A neutral Cl monovacancy (V_Cl) in cubic perovskite TlMnCl3 (supercell of 30 atoms) was studied in r²SCAN, where its average outward movement of the atoms coordinating the defect site equals -0.055 Å and its maximum displacement of a host atom from its unrelaxed position equals 0.089 Å.